First-principles data

Crystal & Space group & Method & Result \\
\hline
HfSc$_{2}$Cs$_{2}$Te$_{6}$ & C2/m, #12 & r2SCAN+rVV10 & mean Bader charge (Cs) 0.78 e; mean Bader charge (Sc) 1.70 e; mean Bader charge (Hf) 1.90 e; mean Bader charge (Te) -1.14 e \\
SrAg2Zn2 & I4/mmm & r2SCAN & mean Bader charge (Sr) 1.42 e; mean Bader charge (Ag) -0.58 e; mean Bader charge (Zn) -0.13 e \\
Mn$_{2}$SrCs$_{3}$F$_{9}$ & P$\bar{3}$m1, #164 & r2SCAN+U & mean Bader charge (Cs) 0.91 e; mean Bader charge (Sr) 1.69 e; mean Bader charge (Mn) 1.64 e; mean Bader charge (F) -0.86 e \\
AgPdTi2F11 & C2/m & r2SCAN & mean Bader charge (Ag) 0.89 e; mean Bader charge (Pd) 1.43 e; mean Bader charge (Ti) 2.54 e; mean Bader charge (F) -0.67 e \\